MgCdZn4O6 [P3]; MACE-MPA-0 (machine-learned potential); bulk modulus 115 GPa
O4PbSr3 [Pm-3m]; PBEsol+U; bulk modulus 97 GPa
Ti6IrBi [Pm-3]; HISS; bulk modulus 161 GPa
AgCuO4Sc2 [P-6m2]; PBEsol; bulk modulus 142 GPa
CoSi2Ti5 [P-4m2]; r2SCAN; bulk modulus 150 GPa
ordered In0.25Al0.75N [R3m]; PBEsol; bulk modulus 180 GPa
ordered Sn0.5Ge0.5O2 [I-4m2]; PBEsol; bulk modulus 164 GPa
As3Ga2In4Sb3 [P3m1]; PET-OMAD-S+D3(BJ) (machine-learned potential); bulk modulus 51 GPa
Rb3SiTe3 [C2/m], lattice parameters set to K3SiTe3 values; PBEsol; bulk modulus 22 GPa
Ir7Ni [Fm-3m]; PET-OMat-S (machine-learned potential); bulk modulus 309 GPa
C6H2B2F2Se4 [P-1]; PET-MAD-S 1.6+D3(BJ) (machine-learned potential); bulk modulus 10 GPa
Pb3S2Se [C2/c]; r2SCAN; bulk modulus 55 GPa
C4Ti4Zr [I4/m]; PET-MAD-S 1.6 (machine-learned potential); bulk modulus 182 GPa
FePdS2 [P-6m2], on the lattice of VPdS2; MACE-MPA-0 (machine-learned potential); bulk modulus 57 GPa
CaSc2In4 [I4/mmm]; PET-OMat-S (machine-learned potential); bulk modulus 52 GPa
Al5Cu2Ta [I4/mmm], at 6 gigapascals; r2SCAN; bulk modulus 156 GPa
Au9Li [Pmmm]; PBEsol; bulk modulus 151 GPa
Ti2Ir [I4/mcm]; PET-OMAD-S (machine-learned potential); bulk modulus 142 GPa
CoGe2Pd3Si2 [P4mm]; PET-OMat-S (machine-learned potential); bulk modulus 142 GPa
BaHLuTe2 [P4/mmm], lattice parameters set to BaLuTe2F values; PET-MAD-S 1.6 (machine-learned potential); bulk modulus 39 GPa
As2Be4CsP [C2/m]; SevenNet-0 (machine-learned potential); bulk modulus 42 GPa
AuInNi [Imma]; SevenNet-0 (machine-learned potential) (remark: doubtful: it relaxed to a cell whose proportions differ from the given one's by over 8%); bulk modulus 100 GPa
Co6Ta5W [Immm], lattice parameters set to Ta5WMo6 values; r2SCAN; bulk modulus 117 GPa
Au4Cu3Pt [Pmmm]; EAM (force field); bulk modulus 152 GPa
Au3CoSn4 [P-3m1]; r2SCAN; bulk modulus 100 GPa
MnNi5 [P-62m]; r2SCAN; bulk modulus 192 GPa
MoNi7 [P-6m2]; EAM (force field); bulk modulus 151 GPa
CeCs2I6 [Fm-3m]; PET-OMat-S (machine-learned potential); bulk modulus 6 GPa
CdCl6RbSb [P312]; MACE-MPA-0 (machine-learned potential); bulk modulus 11 GPa
rhodium (Rh) [Fm-3m]; PET-OMat-S (machine-learned potential); bulk modulus 244 GPa; vs expt.: bulk modulus 270 GPa (fcc)
LiNaNb2S4 [P-3m1]; r2SCAN; bulk modulus 86 GPa
In3Ir4Sn3 [P2/m]; HSE06; bulk modulus 158 GPa